hexafluorobutadiene adsorbed on Mo(110), with half a layer of O in threefold hollows (2×1), coverage 0.89 per nm², intact
functional: rev-vdW-DF2
remark: a bond of the surface opens
shortest bond length between an C atom of the adsorbate and an Mo atom of the surface: 2.24 angstrom

butanal adsorbed on bare β-Mo2N(001), 0.69 intact molecules per nm²
functional: vdW-DF2
remark: the surface is metastable, as it has a lower form
shortest bond length between an C atom of the adsorbate and an Mo atom of the surface: 2.29 angstrom